First-principles data

PBE gives CdZnSeTe (R3m) (+1.6% biaxial strain in the (0001) plane) a softest optical mode frequency at q = 0 (negative if unstable) of 39.60 cm⁻¹.